| Crystal | System | Theory | Remark | Ir 4f7/2 XPS peak position on a Fermi-referenced binding-energy scale calibrated with one measured line [eV] | Ir 4f7/2 BE shift from the substrate signal [eV] | Ir 4f7/2 initial-state shift vs. the substrate line [eV] | Relaxation contribution to the Ir 4f7/2 chemical shift with respect to the substrate peak [eV] |
|---|---|---|---|---|---|---|---|
| clean Ir(111) | surface Ir atom (bonded to 9 Ir, and to S of the adsorbate; 0.1 Å above the adsorbate-free surface's top heavy atom) beside intact adsorbed BuSH, adsorbed at a surface density of 0.98 × 10¹⁴ per cm² | r2SCAN ΔSCF on r2SCAN+rVV10 geometries | its lab check passed, but had no case like this | 60.69 | -0.12 | -0.29 | 0.17 |